Computed values

Crystal  Space group  Method  Result
Mo (molybdenum)  Ibam, #72  DFT-LDA  average DOS within approximately ±0.2 eV of the Fermi level 1.077 states/eV per atom
Nb2CuSi2  Immm  MACE-MPA-0 (machine-learned potential)  G_H 105.0 GPa; Hill-averaged Young's modulus 271.4 GPa; polycrystalline Poisson's ratio ν (Hill average) 0.292; aggregate compressional wave velocity V_P 7.100 km s⁻¹; speed of sound (shear waves, polycrystal) 3.850 km s⁻¹; Debye temperature from elastic constants 526.7 K